Within a collision-limit estimate on PBE0-D3(BJ), the gas-phase reaction Hf(NMe2)3(Me-amd) → Hf(NMe2)3 + Me-amd (Me-amd: N,N'-dimethylacetamidinato) (remark: not checked against measurements) is found to have a log10 of an upper bound on the high-pressure rate constant in s⁻¹ (200 °C) of -29.8, a log10 of an upper bound on the high-pressure rate constant in s⁻¹ (300 °C) of -21.1 and a log10 of an upper bound on the high-pressure rate constant in s⁻¹ (400 °C) of -15.0.
the gas-phase reaction HfF4(SMe2) → HfF4 + Me2S was studied in a collision-limit estimate on PBE0-D3(BJ) (remark: not checked against measurements), where its log10 of an upper bound on the high-pressure rate constant in s⁻¹ (200 °C) equals 9.5, its log10 of an upper bound on the high-pressure rate constant in s⁻¹ (300 °C) equals 10.9 and its log10 of an upper bound on the high-pressure rate constant in s⁻¹ (400 °C) equals 11.8.
the gas-phase reaction ZnMePh → ZnMe + Ph was studied in a collision-limit estimate on ωB97M-V//PBE0-D3(BJ) (remark: not checked against measurements), where its log10 of an upper bound on the high-pressure rate constant in s⁻¹ (200 °C) equals -19.6, its log10 of an upper bound on the high-pressure rate constant in s⁻¹ (300 °C) equals -12.9 and its log10 of an upper bound on the high-pressure rate constant in s⁻¹ (400 °C) equals -8.2.
Within a collision-limit estimate on ωB97M-V//PBE0-D3(BJ), the gas-phase reaction BaCl2 → BaCl + Cl (remark: not checked against measurements) is found to have a log10 of an upper bound on the high-pressure rate constant in s⁻¹ (200 °C) of -39.1, a log10 of an upper bound on the high-pressure rate constant in s⁻¹ (300 °C) of -29.6 and a log10 of an upper bound on the high-pressure rate constant in s⁻¹ (400 °C) of -22.9.
the gas-phase reaction AlMe2(hmds) → AlMe2 + hmds (hmds: bis(trimethylsilyl)amido) was studied in a collision-limit estimate on ωB97M-V//PBE0-D3(BJ) (remark: not checked against measurements), where its log10 of an upper bound on the high-pressure rate constant in s⁻¹ (200 °C) equals -32.7, its log10 of an upper bound on the high-pressure rate constant in s⁻¹ (300 °C) equals -23.5 and its log10 of an upper bound on the high-pressure rate constant in s⁻¹ (400 °C) equals -17.0.
the gas-phase reaction [CaI2]2 → 2 CaI2 was studied in a collision-limit estimate on PBE0-D3(BJ) (remark: not checked against measurements), where its log10 of an upper bound on the high-pressure rate constant in s⁻¹ (200 °C) equals -4.2, its log10 of an upper bound on the high-pressure rate constant in s⁻¹ (300 °C) equals -0.4 and its log10 of an upper bound on the high-pressure rate constant in s⁻¹ (400 °C) equals 2.2.
the gas-phase reaction SbCl2(OMe) → SbCl2 + OMe was studied in a collision-limit estimate on ωB97M(2)//PBE0-D3(BJ) (remark: not checked against measurements), where its log10 of an upper bound on the high-pressure rate constant in s⁻¹ (200 °C) equals -15.7, its log10 of an upper bound on the high-pressure rate constant in s⁻¹ (300 °C) equals -9.7 and its log10 of an upper bound on the high-pressure rate constant in s⁻¹ (400 °C) equals -5.5.
the gas-phase reaction Hf(NH2)(NMe2)3 → Hf(NMe2)3 + NH2 was studied in a collision-limit estimate on ωB97M(2)//PBE0-D3(BJ) (remark: not checked against measurements), where its log10 of an upper bound on the high-pressure rate constant in s⁻¹ (200 °C) equals -31.8, its log10 of an upper bound on the high-pressure rate constant in s⁻¹ (300 °C) equals -23.3 and its log10 of an upper bound on the high-pressure rate constant in s⁻¹ (400 °C) equals -17.2.
the gas-phase reaction SnH3Et → SnH2Et + H was studied in a collision-limit estimate on ωB97M-V//PBE0-D3(BJ) (remark: not checked against measurements), where its log10 of an upper bound on the high-pressure rate constant in s⁻¹ (200 °C) equals -18.3, its log10 of an upper bound on the high-pressure rate constant in s⁻¹ (300 °C) equals -12.1 and its log10 of an upper bound on the high-pressure rate constant in s⁻¹ (400 °C) equals -7.8.
the gas-phase reaction ZnCl(SH) → ZnCl + SH was studied in a collision-limit estimate on ωB97M(2)//PBE0-D3(BJ) (remark: not checked against measurements), where its log10 of an upper bound on the high-pressure rate constant in s⁻¹ (200 °C) equals -21.6, its log10 of an upper bound on the high-pressure rate constant in s⁻¹ (300 °C) equals -14.8 and its log10 of an upper bound on the high-pressure rate constant in s⁻¹ (400 °C) equals -10.1.
Within a collision-limit estimate on PBE0-D3(BJ), the gas-phase reaction ZnI2 → ZnI + I (remark: not checked against measurements) is found to have a log10 of an upper bound on the high-pressure rate constant in s⁻¹ (200 °C) of -16.6, a log10 of an upper bound on the high-pressure rate constant in s⁻¹ (300 °C) of -10.7 and a log10 of an upper bound on the high-pressure rate constant in s⁻¹ (400 °C) of -6.6.
the gas-phase reaction ZrCl2(OiPr)2 → ZrCl(OiPr)2 + Cl was studied in a collision-limit estimate on ωB97M(2)//PBE0-D3(BJ) (remark: not checked against measurements), where its log10 of an upper bound on the high-pressure rate constant in s⁻¹ (200 °C) equals -37.6, its log10 of an upper bound on the high-pressure rate constant in s⁻¹ (300 °C) equals -28.1 and its log10 of an upper bound on the high-pressure rate constant in s⁻¹ (400 °C) equals -21.3.
Within a collision-limit estimate on CCSD(T)//PBE0-D3(BJ), the gas-phase reaction PH2(OEt) → PH2 + OEt (remark: not checked against measurements) is found to have a log10 of an upper bound on the high-pressure rate constant in s⁻¹ (200 °C) of -17.5, a log10 of an upper bound on the high-pressure rate constant in s⁻¹ (300 °C) of -11.1 and a log10 of an upper bound on the high-pressure rate constant in s⁻¹ (400 °C) of -6.6.
the gas-phase reaction WMeCl5 → WCl5 + Me was studied in a collision-limit estimate on PBE0-D3(BJ) (remark: not checked against measurements; spin-orbit coupling is treated only roughly), where its log10 of an upper bound on the high-pressure rate constant in s⁻¹ (200 °C) equals 7.4, its log10 of an upper bound on the high-pressure rate constant in s⁻¹ (300 °C) equals 9.2 and its log10 of an upper bound on the high-pressure rate constant in s⁻¹ (400 °C) equals 10.5.
the gas-phase reaction AsCl2I → AsCl2 + I was studied in a collision-limit estimate on PBE0-D3(BJ) (remark: not checked against measurements), where its log10 of an upper bound on the high-pressure rate constant in s⁻¹ (200 °C) equals -4.8, its log10 of an upper bound on the high-pressure rate constant in s⁻¹ (300 °C) equals -1.1 and its log10 of an upper bound on the high-pressure rate constant in s⁻¹ (400 °C) equals 1.4.
the gas-phase reaction [Re(CO)5]2 → 2 Re(CO)5 was studied in a collision-limit estimate on ωB97M(2)//PBE0-D3(BJ) (remark: not checked against measurements; the dimer is a loose pair), where its log10 of an upper bound on the high-pressure rate constant in s⁻¹ (200 °C) equals -9.9, its log10 of an upper bound on the high-pressure rate constant in s⁻¹ (300 °C) equals -4.5 and its log10 of an upper bound on the high-pressure rate constant in s⁻¹ (400 °C) equals -0.7.
the gas-phase reaction PMe2(OMe) → PMe2 + OMe was studied in a collision-limit estimate on r2SCAN-D4//PBE0-D3(BJ) (remark: not checked against measurements), where its log10 of an upper bound on the high-pressure rate constant in s⁻¹ (200 °C) equals -16.7, its log10 of an upper bound on the high-pressure rate constant in s⁻¹ (300 °C) equals -10.6 and its log10 of an upper bound on the high-pressure rate constant in s⁻¹ (400 °C) equals -6.2.
Within a collision-limit estimate on r2SCAN-D4//PBE0-D3(BJ), the gas-phase reaction Te(NEtMe)2 → Te(NEtMe) + NEtMe (remark: not checked against measurements) is found to have a log10 of an upper bound on the high-pressure rate constant in s⁻¹ (200 °C) of 4.8, a log10 of an upper bound on the high-pressure rate constant in s⁻¹ (300 °C) of 7.6 and a log10 of an upper bound on the high-pressure rate constant in s⁻¹ (400 °C) of 9.5.
the gas-phase reaction SnCl(OH)3 → SnCl(OH)2 + OH was studied in a collision-limit estimate on ωB97M(2)//PBE0-D3(BJ) (remark: not checked against measurements), where its log10 of an upper bound on the high-pressure rate constant in s⁻¹ (200 °C) equals -23.3, its log10 of an upper bound on the high-pressure rate constant in s⁻¹ (300 °C) equals -16.2 and its log10 of an upper bound on the high-pressure rate constant in s⁻¹ (400 °C) equals -11.2.
Within a collision-limit estimate on ωB97M-V//PBE0-D3(BJ), the gas-phase reaction Hf(NMe2)3(SMe) → Hf(NMe2)3 + SMe (remark: not checked against measurements) is found to have a log10 of an upper bound on the high-pressure rate constant in s⁻¹ (200 °C) of -25.1, a log10 of an upper bound on the high-pressure rate constant in s⁻¹ (300 °C) of -17.5 and a log10 of an upper bound on the high-pressure rate constant in s⁻¹ (400 °C) of -12.1.
the gas-phase reaction Zn(NH2)2 → Zn(NH2) + NH2 was studied in a collision-limit estimate on r2SCAN-D4//PBE0-D3(BJ) (remark: not checked against measurements), where its log10 of an upper bound on the high-pressure rate constant in s⁻¹ (200 °C) equals -19.3, its log10 of an upper bound on the high-pressure rate constant in s⁻¹ (300 °C) equals -12.9 and its log10 of an upper bound on the high-pressure rate constant in s⁻¹ (400 °C) equals -8.4.
the gas-phase reaction ZrCl4(NHMe2) → ZrCl4 + HNMe2 was studied in a collision-limit estimate on r2SCAN-D4//PBE0-D3(BJ) (remark: not checked against measurements), where its log10 of an upper bound on the high-pressure rate constant in s⁻¹ (200 °C) equals 7.3, its log10 of an upper bound on the high-pressure rate constant in s⁻¹ (300 °C) equals 9.1 and its log10 of an upper bound on the high-pressure rate constant in s⁻¹ (400 °C) equals 10.5.
the gas-phase reaction SiHEt3 → SiHEt2 + Et was studied in a collision-limit estimate on CCSD(T)//PBE0-D3(BJ) (remark: not checked against measurements), where its log10 of an upper bound on the high-pressure rate constant in s⁻¹ (200 °C) equals -19.5, its log10 of an upper bound on the high-pressure rate constant in s⁻¹ (300 °C) equals -12.5 and its log10 of an upper bound on the high-pressure rate constant in s⁻¹ (400 °C) equals -7.6.
the gas-phase reaction Rh(thd)(CO)2 → Rh(CO)2 + thd (thd: 2,2,6,6-tetramethyl-3,5-heptanedionato) was studied in a collision-limit estimate on ωB97M-V//PBE0-D3(BJ) (remark: not checked against measurements), where its log10 of an upper bound on the high-pressure rate constant in s⁻¹ (200 °C) equals -23.0, its log10 of an upper bound on the high-pressure rate constant in s⁻¹ (300 °C) equals -15.0 and its log10 of an upper bound on the high-pressure rate constant in s⁻¹ (400 °C) equals -9.4.
Within a collision-limit estimate on CCSD(T)//PBE0-D3(BJ), the gas-phase reaction AlBr3(SMe2) → AlBr3 + Me2S (remark: not checked against measurements) is found to have a log10 of an upper bound on the high-pressure rate constant in s⁻¹ (200 °C) of 5.0, a log10 of an upper bound on the high-pressure rate constant in s⁻¹ (300 °C) of 7.3 and a log10 of an upper bound on the high-pressure rate constant in s⁻¹ (400 °C) of 9.0.
Within a collision-limit estimate on ωB97M-V//PBE0-D3(BJ), the gas-phase reaction [AlH2(SMe)]2 → 2 AlH2(SMe) (remark: not checked against measurements) is found to have a log10 of an upper bound on the high-pressure rate constant in s⁻¹ (200 °C) of -0.6, a log10 of an upper bound on the high-pressure rate constant in s⁻¹ (300 °C) of 2.9 and a log10 of an upper bound on the high-pressure rate constant in s⁻¹ (400 °C) of 5.3.
Within a collision-limit estimate on ωB97M(2)//PBE0-D3(BJ), the gas-phase reaction HfCl3(NH2) → HfCl2(NH2) + Cl (remark: not checked against measurements) is found to have a log10 of an upper bound on the high-pressure rate constant in s⁻¹ (200 °C) of -39.5, a log10 of an upper bound on the high-pressure rate constant in s⁻¹ (300 °C) of -29.8 and a log10 of an upper bound on the high-pressure rate constant in s⁻¹ (400 °C) of -22.9.
Within a collision-limit estimate on ωB97M(2)//PBE0-D3(BJ), the gas-phase reaction ZrCl3(acac) → ZrCl2(acac) + Cl (acac: acetylacetonato) (remark: not checked against measurements) is found to have a log10 of an upper bound on the high-pressure rate constant in s⁻¹ (200 °C) of -29.5, a log10 of an upper bound on the high-pressure rate constant in s⁻¹ (300 °C) of -21.4 and a log10 of an upper bound on the high-pressure rate constant in s⁻¹ (400 °C) of -15.8.
the gas-phase reaction Ca(dmamp)2 → Ca(dmamp) + dmamp (dmamp: 1-dimethylamino-2-methyl-2-propoxo) was studied in a collision-limit estimate on ωB97M(2)//PBE0-D3(BJ) (remark: not checked against measurements), where its log10 of an upper bound on the high-pressure rate constant in s⁻¹ (200 °C) equals -29.5, its log10 of an upper bound on the high-pressure rate constant in s⁻¹ (300 °C) equals -20.7 and its log10 of an upper bound on the high-pressure rate constant in s⁻¹ (400 °C) equals -14.5.
the gas-phase reaction GaMe2(OEt) → GaMe2 + OEt was studied in a collision-limit estimate on ωB97M-V//PBE0-D3(BJ) (remark: not checked against measurements), where its log10 of an upper bound on the high-pressure rate constant in s⁻¹ (200 °C) equals -23.8, its log10 of an upper bound on the high-pressure rate constant in s⁻¹ (300 °C) equals -16.3 and its log10 of an upper bound on the high-pressure rate constant in s⁻¹ (400 °C) equals -10.9.
Within a collision-limit estimate on r2SCAN-D4//PBE0-D3(BJ), the gas-phase reaction [In(SH)3]2 → 2 In(SH)3 (remark: not checked against measurements) is found to have a log10 of an upper bound on the high-pressure rate constant in s⁻¹ (200 °C) of 5.6, a log10 of an upper bound on the high-pressure rate constant in s⁻¹ (300 °C) of 7.9 and a log10 of an upper bound on the high-pressure rate constant in s⁻¹ (400 °C) of 9.5.
Within a collision-limit estimate on ωB97M-V//PBE0-D3(BJ), the gas-phase reaction BHMe2 → BHMe + Me (remark: not checked against measurements) is found to have a log10 of an upper bound on the high-pressure rate constant in s⁻¹ (200 °C) of -30.8, a log10 of an upper bound on the high-pressure rate constant in s⁻¹ (300 °C) of -22.2 and a log10 of an upper bound on the high-pressure rate constant in s⁻¹ (400 °C) of -16.2.